hydroxylated β-Ga2O3(010) with a terminal-OH coverage of 5.8 per nm² and a bridging-OH coverage of 5.8 per nm², reaction O-GaEt2* + N2O → O-GaEt(OEt)* + N2 (oxidant's insertion; following O-H* + GaEt3 → O-GaEt2* + C2H6; the grafted Ga is bonded to one O and one OH of the surface), surface supercell of 1.37 nm² by r2SCAN+rVV10 → length of the new Ga-O bond in the product 1.84 Å, length of the new C-O bond in the product 1.42 Å